We ran r2SCAN+rVV10 on a neutral Ti monovacancy (V_Ti) in PbTi₂O₅ (Pmmn) and found that its change of the net moment by a vacancy is 2 μB. When a neutral Ru monovacancy (V_Ru) in Rb₂RuONI₅ (Pnma) is calculated with r2SCAN+rVV10, the change of the net moment by a vacancy is 0.00 μB. We ran r2SCAN+U on a neutral Mo monovacancy (V_Mo) in wolframite-type MnMoO₄ and found that its change of the net moment by a vacancy is 0.00 μB. We ran HSE on a neutral S monovacancy (V_S) in Ag₂HgSnSeS₃ (Pc) and found that its change of the net moment by a vacancy is 0.00 μB.